Calculations on Zr(N(CH3)2)2Cp adsorbed on Al-terminated D023-ZrAl3(110) with r²SCAN+rVV10//rev-vdW-DF2 (remark: the same calculation in rev-vdW-DF2 missed its lab check) yield a ΔE$_{form}$ (ref. Zr(s), CH$_{4}$(g), NH$_{3}$(g), H$_{2}$(g)) of 5.97 eV.
Calculations on an As vacancy complexed with H near the interface of coherently strained In$_{0.5}$Ga$_{0.5}$As on InP(001) (in the In$_{0.5}$Ga$_{0.5}$As, 0.8 Å away from interface 1) with HSE06 (remark: one site in one model) yield a total spin moment in charge state -1 of 1 μ_B, a H–Ga bond length, the shortest bond of the H atom, in charge state -1 of 1.587 Å, a Q(H) from IAO analysis, charge state -1 of -0.12 e and a largest atomic Hirshfeld spin population, on In, charge state -1 of 0.28 μ_B.
With ωB97X-D3(BJ), we obtain for the reactant complex of the gas-phase oxidative addition Ir(Me-amd)(CO) + CH3CH2I → Ir(Me-amd)(C2H5)I(CO) (singlet; Me-amd: N,N'-dimethylacetamidinate) an entropy change from the isolated reactants at 298 K and 1 bar of -181.6 J/(mol K) and a Hirshfeld charge of the first reactant fragment of -0.24 e.
With r²SCAN, we obtain for an O atom (bonded to 3 In and 1 Ga; 2.87 Å from the defect) at an O vacancy holding two H (charge 0; as two H on metals; the missing O was bonded to 2 In and 2 Ga; nearest metals In at 1.9 Å, Ga at 2.1 Å, In at 2.1 Å, Ga at 2.9 Å and Ga at 3.4 Å) in a-InGaO (In:Ga = 2:1) (remark: such values missed their lab check; a learned potential made the glass; includes a lasting rearrangement of the glass) a ¹⁷O QCC (C_Q) of -2.00 MHz and an asymmetry parameter of the nuclear quadrupole interaction of 0.82.
With RPBE on r²SCAN geometries, we obtain for vacancy-assisted Pt migration in ruthenium monosilicide (space group Pm-3m, cubic) (Si-substitutional, in a pair with V_Si, rich limits at Δμ$_{i}$ = 0 or zero vacancy formation energy, whichever is reached first, without other compounds) (remark: the same calculation in r2SCAN missed its lab check; an upper bound; diffusion in real samples may be far faster) a diffusion activation energy at the equilibrium vacancy concentration under Ru-rich conditions of 2.35 eV and a diffusion activation energy at the equilibrium vacancy concentration under Si-rich conditions of 2.82 eV.
With r²SCAN ΔSCF on r²SCAN+rVV10 geometries, we obtain for an N atom (in C2H6N; bonded to 2 C, and to In of the surface) of the adsorbed product of the step Hf(NMe2)4 → Hf(NMe2)3* + NMe2* on bare (110) face of InAs (at a coverage of 0.64/nm²) (remark: its lab check passed, but had no case like this; the product may have lower forms) a N 1s binding energy (referenced to the vacuum level of the adsorbate-free surface, calibrated to one measured line) of 401.61 eV.
Calculations on the transition state of the gas-phase oxygen transfer Cu(hfac) + N2O → CuO(hfac) + N2 (triplet path, step 2 of 2; hfac: hexafluoroacetylacetonate) with ωB97X-D3(BJ) yield a r_N–O (bond cleaved in the reaction) of 1.54 Å, a MBO(N–O) for the bond broken during the reaction of 0.74, a distance between the Cu and O atoms that become bonded in the reaction of 1.84 Å and a Cu-O MBO (bond formed on reaction) of 0.85.
Calculations on a Zn atom (bonded to 4 O; 3.98 Å from the defect) at an O vacancy with one H 2.9 Å away (charge -1; as H on metal; the missing O was bonded to 2 In, 1 Ga and 1 Zn; the metals nearest to the vacant site are Ga at 1.6 Å, In at 1.9 Å, Zn at 2.3 Å, In at 2.3 Å and Zn at 3.0 Å) in amorphous phase of In-Ga-Zn-O with 2:1:1 cation stoichiometry with HSE06 on r²SCAN geometries (remark: such values missed their lab check; a learned potential made the glass; it may ionize in a larger cell; metals trap two of the electrons, and in HSE06 such forms are almost never as stable as charge +1; the sign means little, as η is near 1) yield an electric quadrupole interaction constant C_Q(⁶⁷Zn) of -12.9 MHz.
With HSE06, we obtain for Br$_{O}$ in α-quartz germania (space group P3$_{1}$21, trigonal) (using elemental reference phases for the atomic chemical potentials) (remark: not checked against measurements) a formation energy with the Fermi level at midgap of 2.66 eV, a most stable charge state with the Fermi level at midgap of 1 e, a formation energy in the +3 charge state with the Fermi level at the valence band maximum of -1.52 eV, a formation energy in the +1 charge state with the Fermi level at the valence band maximum of -0.14 eV and a formation energy in the -1 charge state with the Fermi level at the valence band maximum of 9.46 eV.
With RPBE//rev-vdW-DF2, we obtain for the reaction cyclo[CCHCHCHCHCH]* → CHCHCHCHCCH* on W(110) an activation energy from the adsorbed reactant of 0.73 eV.
With harmonic transition-state theory on rev-vdW-DF2, we obtain for the reaction NH3* + O* → NH2* + OH* on Rh(111) precovered with 11.9 O per nm² (1.01 nm² cell) (remark: this method missed its lab check on clean surfaces' barriers) a log10 of the forward rate coefficient in s⁻¹ per surface site at 200 °C, for unit coverages of the reactants of -4.0, a log10 of the forward rate coefficient in s⁻¹ per surface site at 300 °C, for unit coverages of the reactants of -1.1, a log10 of the forward rate coefficient in s⁻¹ per surface site at 400 °C, for unit coverages of the reactants of 0.9 and a 300 °C reverse rate constant per site at unit coverages, log10(k/s⁻¹) of 6.7.
Calculations on the reaction B-N + HCl → B-Cl + H-N of one molecule with one B-N bond in sp²-hybridized amorphous BN (representative scissile bond of 1.44 Å, attacked B center 3-fold coordinated by N, departing N 3-fold by B, angled 110° and 119° from that bond) with PBE0-D3(BJ) on r²SCAN+rVV10 geometries (remark: the glass is a bond-switching model; the highest of 2 saddles; a higher saddle may lie on the way) yield a calculated zone-centre energy gap of the cell at the reaction's saddle point of 4.06 eV.
With ωB97M-V//ωB97X-D3(BJ), we obtain for the gas-phase abstraction Ru(CH3)Cp(CO)2 + CH3 → Ru(CH2)Cp(CO)2 + CH4 an Eckart transmission coefficient for the highest-energy transition state at 100 °C of 9.9, an Eckart transmission coefficient for the highest-energy transition state at 200 °C of 3.8, an Eckart transmission coefficient for the highest-energy transition state at 300 °C of 2.4 and an Eckart transmission coefficient for the highest-energy transition state at 400 °C of 1.9.
With transition-state theory on PBEsol with r²SCAN+rVV10's prefactor, we obtain for a single Fe adatom on bare β-Si3N4(0001) (remark: the same calculation in r2SCAN+rVV10 missed its lab check on barriers; the surface is metastable, as it has a lower form) a single-path hopping rate in the most favorable direction at 25 °C of 7e-17 s⁻¹, a single-path hopping rate in the most favorable direction at 100 °C of 4.1e-11 s⁻¹, a single-path hopping rate in the most favorable direction at 250 °C of 0.00016 s⁻¹ and a single-path hopping rate in the most favorable direction at 400 °C of 0.69 s⁻¹.
With PW6B95-D3(BJ)//ωB97X-D3(BJ), we obtain for the formation of CoH(CH$_{2}$CHCH$_{2}$)(OH)(CO)$_{2}$ from Co(CH$_{2}$CHCH$_{2}$)(CO)$_{2}$ and H$_{2}$O by gas-phase oxidative addition (remark: the same calculation in ωB97M-V missed its lab check on transition metals' reaction enthalpies; a species has a lower, rearranged form; the path may end in a higher isomer of the product) a molar reaction enthalpy Δ$_{r}$H at T = 298 K of 81.1 kJ/mol.
With r²SCAN, we obtain for a Zn atom (with a share of the trapped electrons; neighbours O at 1.96, 2.01 and 2.04 Å; nearest metal Ga at 2.54 Å; 2.29 Å from the defect) at interstitial H (charge -1; as a hydroxyl; nearest metals Zn at 2.3 Å, Ga at 2.3 Å, Ga at 2.4 Å, Ga at 2.7 Å and Ga at 3.0 Å) in a-GaZnO (Ga:Zn = 5:1) (remark: not checked against measurements; a learned potential made the glass; metals trap two of the electrons; includes a lasting rearrangement of the glass; without the cell's charged background, about 0.2 eV higher per unit of positive charge; with the core hole its sign may differ) a Zn 1s BE shift (initial state only) vs. mean Zn BE of the defect-free film of 0.40 eV and an initial-state ΔBE(Zn 1s) vs. the same atom without the defect of 0.47 eV.
With DD-PBE0 on HSE06 geometries, we obtain for the (Au$_{Si}$–Mn$_{i}$) defect complex in diamond cubic silicon (charge 0, spin 2, about Cs symmetry, nucleus: Si with 4 Si at 2.32 to 2.36 Å, 4.83 Å from the atom with the most spin) (remark: sensitive to the k-mesh; the isotropic part lacks core polarization) an isotropic ²⁹Si hyperfine parameter A$_{iso}$ of -12.4 MHz and an axial component b of the ²⁹Si hyperfine tensor (A∥ = a + 2b) of -1.61 MHz.
With PBEsol ΔSCF on r²SCAN+rVV10 geometries, we obtain for a C atom (in C6H5CoO; bonded to O and Co) of the adsorbed product of the step CoCp(CO)2 → Co(C5H5)(CO)* + CO* on adsorbate-free Al (111) facet (at a coverage of 0.91/nm²) (remark: not checked against measurements; the product may have lower forms) a C 1s binding energy shift vs. C bound to O and Co in gaseous CpCo(CO)2 (adsorbate-free surface's work function added) of -2.34 eV.
Calculations on an ordered monolayer of the carboxylic acid C9H18O2 (R-COOH → RCOO* + ½ H2, R = octyl) on bare Ru(10-10) (3.49 molecules per nm², 2 per cell) with rev-vdW-DF2 (remark: this kind of calculation missed its lab check; such changes were mostly too negative) yield a work function shift ΔΦ on coating of -1.23 eV.
Calculations on Li on Si's site in Ti3SiC2 (space group P63/mmc) with PBEsol on r²SCAN geometries (remark: not checked against measurements) yield a solution energy of Li relative to bulk Li and bulk Si of 1.72 eV.
With r²SCAN on r²SCAN+rVV10 geometries, we obtain for a surface O atom (bonded to Si, and to Si of the adsorbate; level with the adsorbate-free surface's top heavy atom) beside the adsorbed product of the step O-H* + SiH3(NiPr2) → O-SiH3* + HNiPr2 on Si$_{0.5}$Ge$_{0.5}$(100) with every Si–Ge dimer saturated by OH (on Si) and H (on Ge), adjacent dimers in a row oppositely oriented (at a coverage of 0.82/nm²) (remark: one random arrangement of the alloy; the product may have lower forms) a Bader effective charge of oxygen in the ground state of -1.65 e and a final-state partial charge on O from Bader analysis, including the charge of the core hole of -0.95 e.
With LAK with a full core hole on r²SCAN geometries, we obtain for an O atom (neighbours In at 2.00 Å (which has 4 O), In at 2.13 Å (6 O), In at 2.14 Å (6 O); 2.74 Å from the defect) at an O vacancy (charge +2; the missing O was bonded to 4 In; nearest metals In at 2.3 Å, In at 2.5 Å, In at 2.5 Å, In at 2.7 Å and In at 3.7 Å) in amorphous In$_{2}$O$_{3}$ (a-In$_{2}$O$_{3}$) (1 eV broadening, energies calibrated against the measured ZnO peak) (remark: such values missed their lab check; a learned potential made the glass) an O K-edge XANES peak energy (peak 5 of 5) of 546.8 eV.
Calculations on the (N$_{O}$–N$_{O}$) defect complex in θ-aluminum oxide (space group C2/m, monoclinic) (lowest formation energy configuration for each q) with r²SCAN (remark: its two charges lie on unlike sites or axes; not checked against measurements) yield a (+2/0) level relative to the valence band maximum of 0.67 eV, a pressure coefficient of the energy separation from the VBM up to the (+2/0) level of -9 meV/GPa and a pressure coefficient of the depth of the (+2/0) charge transition level below the conduction band edge of 54 meV/GPa.
Calculations on Cl on O's site (2.3 Å into the monoclinic ZrO2(010) from the electrode's outer plane; nearest its centre are Cl at 0.0 Å, Zr at 2.5 Å and Ti at 2.5 Å) in a stack of (010)-oriented monoclinic ZrO$_{2}$ between two (001)-oriented TiN electrodes with PBEsol on r²SCAN geometries (remark: atoms' shifts narrowly missed their lab check; one small model of the interface; the stack has a lower, rebuilt form; includes a wider rearrangement of the stack; the stack's own moments are left out) yield a defect-induced N 1s core-level binding-energy shift without final-state effects, for an individual atom 3.5 Å from the defect centre of 0.11 eV, a defect-induced Zr 3d core-level binding-energy shift without final-state effects, for an individual atom 3.6 Å from the defect centre of -0.05 eV, a defect-induced N 1s core-level binding-energy shift without final-state effects, for an individual atom 3.6 Å from the defect centre of 0.12 eV and a defect-induced O 1s core-level binding-energy shift without final-state effects, for an individual atom 3.7 Å from the defect centre of 0.31 eV.